DFT results

| Crystal | Case | Functional | Remark | Quadrupole coupling C_Q of ¹⁷O [MHz] |
|---|---|---|---|---|
| non-crystalline InGaZnO$_4$ formed by cooling at 270 kelvin per picosecond | O atom (bonded to 3 In and 1 Zn at 2.07 to 2.17 Å), defect-free, quenched sample 5 | LAK on r2SCAN geometries | such values missed their lab check; a learned potential made the glass | 1.48 |